Formula, Symmetry, Case, Functional, Remark, Result
Hf2RuPd, Fm-3m, -, WC, -, density of states within about 0.2 eV of the Fermi level 0.751 states/eV per atom; mean Fermi velocity 4.497 10⁵ m/s
Zn4Cu2GeSi, P-6m2, -, HSE06, -, density of states within about 0.2 eV of the Fermi level 0.260 states/eV per atom
Bi4Se2S, R-3m, 1.5 GPa, LDA, -, density of states within about 0.2 eV of the Fermi level 0.081 states/eV per atom
zirconium titanium telluride (Zr3Ti3Te4), Amm2, -, rVV10, doubtful, density of states within about 0.2 eV of the Fermi level 0.667 states/eV per atom